First-principles data

When Ga2BiSbSe8 (Cmmm) is calculated with DFT-PBEsol (remark: without LO-TO splitting), the ω_max(Γ) is 215 cm⁻¹.

We ran DFT (r2SCAN) on Rb3LaBr6 (C2/m) (remark: without LO-TO splitting) and found that its ω_max(Γ) is 164 cm⁻¹.

We ran rVV10 on SnBiTe3 (R-3) (remark: without LO-TO splitting) and found that its ω_max(Γ) is 194 cm⁻¹.

When AuAgCu2 (P4/mmm) is calculated with hybrid DFT (HSE06) (remark: without LO-TO splitting), the ω_max(Γ) is 191 cm⁻¹.